At the r²SCAN level, an As vacancy with extra H near the In-terminated InAs(001)/Al2O3 interface (2.0 Å beneath interface 1 in InAs, upper cation-terminated (001) InAs–Al2O3 interface) (remark: one site in one model; one charge is only metastable; includes a wider rearrangement of the stack; its depth differs with its charge; the same calculation in HSE06 missed its lab check) shows a transition level above valence band of InAs (+2/+1) of 0.54 eV, a transition level above valence band of InAs (+1/0) of 0.03 eV and a transition level above valence band of InAs (0/-1) of 0.95 eV.
At the HISS level, a single As vacancy near where HfO2 meets the In-terminated (001) face of InAs (distance into InAs from interface 1 of 8.1 Å, interface 1 being the upper (001) face of InAs with cation termination, against HfO2, neighbours 4 In) (remark: one site in one model; the same calculation in HSE06 missed its lab check) shows a transition level above valence band of InAs (+3/+1) of 0.26 eV.